Calculated properties

We ran r2SCAN+rVV10 shifted to the HSE06 gap on C11H8N2 in Fdd2, orthorhombic and found that its photon energy hν at the 1 per micron onset of direct absorption is 3.91 eV, its theoretical absorption threshold measured from the band-gap energy is 0.05 eV, its photon energy hν at the 10 per micron onset of direct absorption is 4.03 eV, its direct contribution to the absorption coefficient at 589 nm is 0.00 per μm and its ideal solar cell efficiency for a 0.5 μm thick absorber with direct absorption only is 0.1 %.

We ran r2SCAN+U shifted to the HSE06 gap on HgMnTeO6 in P312, trigonal and found that its photon energy hν at the 1 per micron onset of direct absorption is 3.42 eV, its theoretical absorption threshold measured from the band-gap energy is 0.65 eV, its photon energy hν at the 10 per micron onset of direct absorption is 3.67 eV, its direct contribution to the absorption coefficient at 589 nm is 0.00 per μm and its ideal solar cell efficiency for a 0.5 μm thick absorber with direct absorption only is 1.2 %.

We ran r2SCAN+U+rVV10 shifted to the HSE06 gap on Mn(OH)Br in P6_3mc, hexagonal and found that its photon energy hν at the 1 per micron onset of direct absorption is 4.37 eV, its theoretical absorption threshold measured from the band-gap energy is 0.72 eV, its photon energy hν at the 10 per micron onset of direct absorption is 5.75 eV, its direct contribution to the absorption coefficient at 589 nm is 0.00 per μm and its ideal solar cell efficiency for a 0.5 μm thick absorber with direct absorption only is 0.0 %.

We ran r2SCAN+U shifted to the HSE06 gap on KNa2FeO3 in Pnma, orthorhombic and found that its photon energy hν at the 1 per micron onset of direct absorption is 4.24 eV, its theoretical absorption threshold measured from the band-gap energy is 0.14 eV, its photon energy hν at the 10 per micron onset of direct absorption is 4.45 eV, its direct contribution to the absorption coefficient at 589 nm is 0.00 per μm and its ideal solar cell efficiency for a 0.5 μm thick absorber with direct absorption only is 0.0 %.

We ran r2SCAN shifted to the HSE06 gap on CaGeF6 in R-3 and found that its photon energy hν at the 1 per micron onset of direct absorption is 9.38 eV, its theoretical absorption threshold measured from the band-gap energy is 0.40 eV, its photon energy hν at the 10 per micron onset of direct absorption is 9.72 eV, its direct contribution to the absorption coefficient at 589 nm is 0.00 per μm and its ideal solar cell efficiency for a 0.5 μm thick absorber with direct absorption only is 0.0 %.

We ran r2SCAN shifted to the HSE06 gap on SrBiF5 in C2/c, monoclinic and found that its photon energy hν at the 1 per micron onset of direct absorption is 6.25 eV, its theoretical absorption threshold measured from the band-gap energy is 0.23 eV, its photon energy hν at the 10 per micron onset of direct absorption is 6.39 eV, its direct contribution to the absorption coefficient at 589 nm is 0.00 per μm and its ideal solar cell efficiency for a 0.5 μm thick absorber with direct absorption only is 0.0 %.

When K5LiGe2O7 in P21/c is calculated with r2SCAN shifted to the HSE06 gap, the photon energy hν at the 1 per micron onset of direct absorption is 5.35 eV, the theoretical absorption threshold measured from the band-gap energy is 0.33 eV, the photon energy hν at the 10 per micron onset of direct absorption is 6.01 eV, the direct contribution to the absorption coefficient at 589 nm is 0.00 per μm and the ideal solar cell efficiency for a 0.5 μm thick absorber with direct absorption only is 0.0 %.

When Co(VO)2(PO4)2·4H2O in P-1, triclinic is calculated with r2SCAN+U shifted to the HSE06 gap, the photon energy hν at the 1 per micron onset of direct absorption is 4.98 eV, the theoretical absorption threshold measured from the band-gap energy is 0.89 eV, the photon energy hν at the 10 per micron onset of direct absorption is 5.72 eV, the direct contribution to the absorption coefficient at 589 nm is 0.00 per μm and the ideal solar cell efficiency for a 0.5 μm thick absorber with direct absorption only is 0.0 %.

We ran r2SCAN+rVV10 shifted to the HSE06 gap on MgHgCl4 in C2/m and found that its photon energy hν at the 1 per micron onset of direct absorption is 4.15 eV, its theoretical absorption threshold measured from the band-gap energy is 0.46 eV, its photon energy hν at the 10 per micron onset of direct absorption is 4.68 eV, its direct contribution to the absorption coefficient at 589 nm is 0.00 per μm and its ideal solar cell efficiency for a 0.5 μm thick absorber with direct absorption only is 0.0 %.

We ran r2SCAN+U+rVV10 shifted to the HSE06 gap on K3CoBr5 in I4/mcm, tetragonal and found that its photon energy hν at the 1 per micron onset of direct absorption is 3.95 eV, its theoretical absorption threshold measured from the band-gap energy is 0.10 eV, its photon energy hν at the 10 per micron onset of direct absorption is 4.14 eV, its direct contribution to the absorption coefficient at 589 nm is 0.00 per μm and its ideal solar cell efficiency for a 0.5 μm thick absorber with direct absorption only is 0.0 %.

When NaPuO4 in P2_1/c, monoclinic is calculated with r2SCAN shifted to the HSE06 gap, the photon energy hν at the 1 per micron onset of direct absorption is 3.36 eV, the theoretical absorption threshold measured from the band-gap energy is 0.23 eV, the photon energy hν at the 10 per micron onset of direct absorption is 3.50 eV, the direct contribution to the absorption coefficient at 589 nm is 0.00 per μm and the ideal solar cell efficiency for a 0.5 μm thick absorber with direct absorption only is 1.9 %.

When C5H6NO7V3 in P21 is calculated with r2SCAN+rVV10 shifted to the HSE06 gap, the photon energy hν at the 1 per micron onset of direct absorption is 3.05 eV, the theoretical absorption threshold measured from the band-gap energy is 0.02 eV, the photon energy hν at the 10 per micron onset of direct absorption is 3.07 eV, the direct contribution to the absorption coefficient at 589 nm is 0.00 per μm and the ideal solar cell efficiency for a 0.5 μm thick absorber with direct absorption only is 3.9 %.

We ran r2SCAN shifted to the HSE06 gap on AgAlS2 in P3m1 and found that its photon energy hν at the 1 per micron onset of direct absorption is 3.00 eV, its theoretical absorption threshold measured from the band-gap energy is 0.15 eV, its photon energy hν at the 10 per micron onset of direct absorption is 3.70 eV, its direct contribution to the absorption coefficient at 589 nm is 0.00 per μm and its ideal solar cell efficiency for a 0.5 μm thick absorber with direct absorption only is 4.2 %.

We ran r2SCAN shifted to the HSE06 gap on NaH3Se2O6 in P21/c and found that its photon energy hν at the 1 per micron onset of direct absorption is 5.83 eV, its theoretical absorption threshold measured from the band-gap energy is 0.08 eV, its photon energy hν at the 10 per micron onset of direct absorption is 6.15 eV, its direct contribution to the absorption coefficient at 589 nm is 0.00 per μm and its ideal solar cell efficiency for a 0.5 μm thick absorber with direct absorption only is 0.0 %.

When CoFeF4 in P2_1/c, monoclinic is calculated with r2SCAN+U shifted to the HSE06 gap, the photon energy hν at the 1 per micron onset of direct absorption is 4.72 eV, the theoretical absorption threshold measured from the band-gap energy is 1.03 eV, the photon energy hν at the 10 per micron onset of direct absorption is 6.54 eV, the direct contribution to the absorption coefficient at 589 nm is 0.00 per μm and the ideal solar cell efficiency for a 0.5 μm thick absorber with direct absorption only is 0.0 %.

When NaAgPb2Cl6 in R3 is calculated with r2SCAN+rVV10 shifted to the HSE06 gap, the photon energy hν at the 1 per micron onset of direct absorption is 4.71 eV, the theoretical absorption threshold measured from the band-gap energy is 0.04 eV, the photon energy hν at the 10 per micron onset of direct absorption is 4.77 eV, the direct contribution to the absorption coefficient at 589 nm is 0.00 per μm and the ideal solar cell efficiency for a 0.5 μm thick absorber with direct absorption only is 0.0 %.